Computed values

## cubic CaMgAl<sub>4</sub> (F-43m), neutral Al vacancy defect, 48-atom cell, from the pure elements
optB88-vdW results
remark: doubtful: it includes the strain energy of another functional's geometry
defect formation enthalpy ΔH<sub>f</sub>: 0.7 eV

## Ta2WVS8 (P3m1, no. 156)
HSE06+D3(BJ) results
maximum spin magnetic moment on a single atom: 1.136 Bohr magnetons